In_Al in 3R-CuAlO2 (substitution level 1/13) was studied in DD-RSH-CAM, where its theoretical maximum bandgap in the neighbourhood of the Fermi energy equals 4.229 eV and its theoretical E_gap (HOMO-LUMO) equals 4.229 eV. Within r2SCAN meta-GGA, the (0001) face of Te (No. 152) (film thickness 7.9 Å) is found to have an E_surf of 0.6 J/m2.